Computed values

* bilayer of WSSe (Se-W-S from the bottom) on WSSe (S-W-Se from the bottom) in AbA CbC stacking, sites lettered from the bottom, anions in capitals: rev-vdW-DF2 (remark: not checked against measurements) rigid-layer shear (C) mode frequency 9.0 cm⁻¹, rigid-layer breathing mode frequency 24.8 cm⁻¹